{"compound": "the gas-phase reaction Sn(iPrCp)2 → Sn(iPrCp) + iPrCp", "method": "PBE0-D3(BJ)", "shortest Sn-C distance to the leaving ligand in the reactant [Å]": 2.568, "longest Sn-C distance to the leaving ligand in the reactant [Å]": 2.844, "total Wiberg-Mayer bond order to the leaving ligand": 0.97, "Bader charge on the leaving ligand in the reactant [e]": -0.50, "electronic dissociation energy to unrelaxed fragments [kJ/mol]": 310}